We ran PBE+D3(BJ) on a 2D sheet of Cu₃SnO₄ (remark: doubtful) and found that its work function Φ is 4.6 eV.